DFT results

α-Al2O3, Cr_Al, charge 0, spin 3/2, about C3 symmetry, nucleus: Al with 6 O at 1.85 to 1.99 Å, 2.64 Å from the atom with the most spin by PBEsol on HSE06 geometries → ²⁷Al nuclear quadrupole coupling constant (NQCC) 2.74 MHz, atomic spin population (Voronoi partitioning) 0.004 electrons